- Ba2Sc2O5 in Pc: NEVPT2 energy of the ⁴T2 crystal-field band of trivalent chromium 1.79 eV, Cr(III) ⁴T1(F) vertical excitation energy 2.83 eV